[MACE-MPA-0 (machine-learned potential)] cubic ZrCoCu4 (F-43m): formation energy = -0.06 eV/atom
[PET-OMAD-S (machine-learned potential)] AlSc2CSn (P4/mmm): formation energy = -0.62 eV/atom
[AM05] tetragonal CrNi2AuN (P4/mmm) (remark: not the ground state; doubtful: it includes the strain energy of another functional's geometry): formation energy = -0.11 eV/atom
[r2SCAN] tetragonal SrZn2InGe (I4mm): formation energy = -0.39 eV/atom
[HSE06] K2NaSnOF5 (I4mm): formation energy = -2.61 eV/atom
[r2SCAN] LaRu2Ga (Cmcm): formation energy = -0.33 eV/atom
[PBEsol] orthorhombic RhNiAgTi3 (Amm2): formation energy = -0.30 eV/atom
[LDA] orthorhombic Mg2Zn2SSe2Te (Amm2) (remark: doubtful: it includes the strain energy of another functional's geometry): formation energy = -0.86 eV/atom
[r2SCAN+rVV10] trigonal Ge4Sb2Te7: formation energy = -0.07 eV/atom [expt.: formation enthalpy = -134.9 kJ/mol (layered tetradymite-like, 298 K, silver-saturated, extrapolated from 455-505 K, EMF of galvanic cells)]
[LAK] Pt2Si3 (P-4c2) (remark: doubtful: it includes the strain energy of another functional's geometry): formation energy = -0.05 eV/atom
[HSE06] tetragonal HgSnBi2 (P42/mmc) (remark: doubtful: it includes the strain energy of another functional's geometry): formation energy = 0.15 eV/atom
[rMS-RPBEl] Mg4Pd3Zn (R-3m) (remark: doubtful: it includes the strain energy of another functional's geometry): formation energy = -0.57 eV/atom
[HSE06] cubic Hf7Te (Fm-3m) (remark: doubtful: it includes the strain energy of another functional's geometry): formation energy = -0.07 eV/atom
[OFR2] Hf4IrZn3 (Pmmm) (remark: doubtful: it includes the strain energy of another functional's geometry): formation energy = -0.41 eV/atom
[PBEsol] tetragonal Ca2RhO4 (I4/mmm): formation energy = -2.07 eV/atom
[rVV10] monoclinic C6H4INO (P21): formation energy = -0.01 eV/atom
[rev-vdW-DF2] trigonal In2Ge2O5 (P-3m1): formation energy = -1.22 eV/atom
[r2SCAN] orthorhombic Mg3In2Ga3 (Immm): formation energy = -0.07 eV/atom
[r2SCAN+rVV10] monoclinic Ba4PtAu (C2/m): formation energy = -0.60 eV/atom
[HSE06] Ti5Pt4Al (P4/mmm): formation energy = -0.83 eV/atom
[r2SCAN] hexagonal AgCu6Ge (P-6m2): formation energy = 0.05 eV/atom
[r2SCAN] cubic TiNbCo4 (F-43m): formation energy = -0.08 eV/atom
[HSE06] orthorhombic La2Au2AlInGa4 (Pmm2): formation energy = -0.72 eV/atom
[r2SCAN] tetragonal Fe6GaMg (P4/mmm): formation energy = 0.04 eV/atom
[SevenNet-0 (machine-learned potential)] rhombohedral YGaCl6 (R-3): formation energy = -1.69 eV/atom
[BLYP] tetragonal Hf2AuNiCu2In2 (P-4m2) (remark: doubtful: it includes the strain energy of another functional's geometry): formation energy = -0.20 eV/atom
[HSE06+D3(BJ)] monoclinic C6ClI2N3O6 (C2) (remark: doubtful: it includes the strain energy of another functional's geometry): formation energy = 0.07 eV/atom
[PET-MAD-S 1.6 (machine-learned potential)] trigonal Sn3P2Se6 (P-3): formation energy = -0.22 eV/atom
[PET-OMat-S (machine-learned potential)] trigonal BaPtTeS6 (P-31m): formation energy = -0.36 eV/atom
[r2SCAN] Ca6SnSiO2 (P4/mmm): formation energy = -1.73 eV/atom
[r2SCAN] Al5GaN5As (P1): formation energy = -1.07 eV/atom
[PBEsol] tetragonal Ti2MnIr2PdIn2 (P-4m2): formation energy = -0.47 eV/atom